Computed values

CoNb₂Rh (C2/m); SevenNet-l3i5 (machine-learned potential) (remark: doubtful: the cell and its end members may not have kept one structure); energy relative to the composition-weighted average of NbRh and NbCo in their Pmma forms: 29.71 meV/atom